electron-attachment-induced H2O loss from gas-phase Ni(CO)2(OH2) giving Ni(CO)2⁻ by r2SCAN-D4//ωB97X-D3(BJ) (remark: not checked against measurements; the double hybrid and the other functionals disagree) → thermochemical threshold energy at 0 K -0.08 eV
gas-phase dissociative ionization e⁻ + Ir(CO)(PMe3) → Ir(PMe3) + CO⁺ + 2 e⁻ by r2SCAN-D4//ωB97X-D3(BJ) (remark: not checked against measurements) → thermochemical threshold energy at 0 K 16.43 eV
gas-phase dissociative electron attachment e⁻ + AlCl(NHMe) → AlCl⁻ + NHMe by PBE0-D3(BJ)//ωB97X-D3(BJ) (remark: not checked against measurements) → thermochemical threshold energy at 0 K 1.92 eV
the gas-phase ion-pair formation e⁻ + Al(acac)3 → Al(acac)2⁺ + acac⁻ + e⁻, acac: acetylacetonato by B2GP-PLYP-D3(BJ)//ωB97X-D3(BJ) (remark: not checked against measurements) → thermochemical threshold energy at 0 K 6.33 eV
electron-impact cracking of H2CS gas to CH2⁺ + S + 2e⁻ by CCSD(T)//ωB97X-D3(BJ) (remark: not checked against measurements) → thermochemical threshold energy at 0 K 15.89 eV
gas-phase dissociative ionization e⁻ + Mo(NtBu)2(NMe2)2 → Mo(NtBu)2(NMe2)⁺ + NMe2 + 2 e⁻ by PBE0-D3(BJ)//ωB97X-D3(BJ) (remark: not checked against measurements) → thermochemical threshold energy at 0 K 9.40 eV
gas-phase EI fragmentation pathway C2F5Br + e⁻ → C2F5 + Br⁺ + 2e⁻, parent molecule: bromopentafluoroethane by r2SCAN-D4//ωB97X-D3(BJ) → thermochemical threshold energy at 0 K 14.65 eV
gas-phase dissociative ionization e⁻ + SiPh(OMe)2 → SiPh(OMe)⁺ + OCH3 + 2 e⁻ by B2GP-PLYP-D3(BJ)//ωB97X-D3(BJ) (remark: not checked against measurements) → thermochemical threshold energy at 0 K 10.84 eV
the gas-phase dissociative electron attachment e⁻ + Sn(NEtMe) → Sn⁻ + NEtMe by r2SCAN-D4//ωB97X-D3(BJ) (remark: not checked against measurements) → thermochemical threshold energy at 0 K 1.04 eV
gas-phase dissociative electron attachment e⁻ + Si(OMe)(OEt) → Si(OMe)⁻ + OEt by ωB97M-V//ωB97X-D3(BJ) (remark: not checked against measurements; a structure keeps a stray imaginary mode) → thermochemical threshold energy at 0 K 4.41 eV
the gas-phase dissociative ionization e⁻ + AlMe2(NSi2H6) → AlMe(NSi2H6) + CH3⁺ + 2 e⁻ by B2GP-PLYP-D3(BJ)//ωB97X-D3(BJ) (remark: not checked against measurements) → thermochemical threshold energy at 0 K 13.27 eV
reaction InF2Br(g) + e⁻ → InF2⁺(g) + Br⁻(g) + e⁻ by CCSD(T)//ωB97X-D3(BJ) (remark: not checked against measurements) → thermochemical threshold energy at 0 K 8.89 eV